Pt₅Cu (#12) by r2SCAN => reflectance at 450 nm 70 %, reflectance at 550 nm 74 %, reflectance at 633 nm 77 %, reflectance at 650 nm 77 %
GdGa (Cmcm) by r2SCAN => reflectance at 450 nm 41 %, reflectance at 550 nm 40 %, reflectance at 633 nm 44 %, reflectance at 650 nm 45 %
Rh6Ga5Sn (Cmmm) by r2SCAN => reflectance at 450 nm 47 %, reflectance at 550 nm 47 %, reflectance at 633 nm 48 %, reflectance at 650 nm 49 %
Sc₆SnSe₅ (#12) by r2SCAN => reflectance at 450 nm 36 %, reflectance at 550 nm 39 %, reflectance at 633 nm 35 %, reflectance at 650 nm 34 %
BiGe₂Te₄ (#63) by r2SCAN+rVV10 => reflectance at 450 nm 65 %, reflectance at 550 nm 66 %, reflectance at 633 nm 66 %, reflectance at 650 nm 66 %
Ca2Ni3RhGe4 (P-4m2) by r2SCAN => reflectance at 450 nm 47 %, reflectance at 550 nm 56 %, reflectance at 633 nm 61 %, reflectance at 650 nm 62 %
K₃Nb₈O₂₁ (#193) by r2SCAN => reflectance at 450 nm 17 %, reflectance at 550 nm 14 %, reflectance at 633 nm 13 %, reflectance at 650 nm 13 %
Ru₂Pt (#164) by r2SCAN => reflectance at 450 nm 74 %, reflectance at 550 nm 79 %, reflectance at 633 nm 81 %, reflectance at 650 nm 81 %
BaMg₂Zn₃ (#63) by r2SCAN => reflectance at 450 nm 68 %, reflectance at 550 nm 68 %, reflectance at 633 nm 66 %, reflectance at 650 nm 66 %
Sc₃In₃ZrSe₈ (#166) by r2SCAN+rVV10 => reflectance at 450 nm 41 %, reflectance at 550 nm 39 %, reflectance at 633 nm 36 %, reflectance at 650 nm 36 %
Ca₂Ni₂Zn₃ (#12) by r2SCAN => reflectance at 450 nm 49 %, reflectance at 550 nm 53 %, reflectance at 633 nm 58 %, reflectance at 650 nm 59 %
Dy₄CoCd (#216) by r2SCAN => reflectance at 450 nm 60 %, reflectance at 550 nm 54 %, reflectance at 633 nm 52 %, reflectance at 650 nm 53 %
ordered SrSn₁.₅Ge₀.₅ (#25) by r2SCAN => reflectance at 450 nm 48 %, reflectance at 550 nm 46 %, reflectance at 633 nm 40 %, reflectance at 650 nm 40 %
YSnSe (#139) by r2SCAN+rVV10 => reflectance at 450 nm 41 %, reflectance at 550 nm 33 %, reflectance at 633 nm 47 %, reflectance at 650 nm 50 %
Mg₂RuIrP₂ (#72) by r2SCAN => reflectance at 450 nm 38 %, reflectance at 550 nm 33 %, reflectance at 633 nm 36 %, reflectance at 650 nm 38 %
V₂RhPd (#123) by r2SCAN => reflectance at 450 nm 61 %, reflectance at 550 nm 61 %, reflectance at 633 nm 66 %, reflectance at 650 nm 66 %
PdCuAl₃ (#156) by r2SCAN => reflectance at 450 nm 51 %, reflectance at 550 nm 52 %, reflectance at 633 nm 48 %, reflectance at 650 nm 47 %
BaAg₅Ga₇ (#44) by r2SCAN => reflectance at 450 nm 68 %, reflectance at 550 nm 69 %, reflectance at 633 nm 70 %, reflectance at 650 nm 70 %
CuZn₂ (#12) by r2SCAN => reflectance at 450 nm 60 %, reflectance at 550 nm 46 %, reflectance at 633 nm 70 %, reflectance at 650 nm 75 %
CeSi₅ (#71) by r2SCAN => reflectance at 450 nm 57 %, reflectance at 550 nm 62 %, reflectance at 633 nm 64 %, reflectance at 650 nm 65 %
CaPt₂InSi (#129) by r2SCAN => reflectance at 450 nm 50 %, reflectance at 550 nm 63 %, reflectance at 633 nm 66 %, reflectance at 650 nm 64 %
Mg₄CuGa (#15) by r2SCAN => reflectance at 450 nm 79 %, reflectance at 550 nm 79 %, reflectance at 633 nm 77 %, reflectance at 650 nm 77 %
Sc₂PdO (#12) by r2SCAN => reflectance at 450 nm 33 %, reflectance at 550 nm 38 %, reflectance at 633 nm 48 %, reflectance at 650 nm 49 %
Ca₃Cu₈Ga₃ (#12) by r2SCAN => reflectance at 450 nm 58 %, reflectance at 550 nm 64 %, reflectance at 633 nm 67 %, reflectance at 650 nm 68 %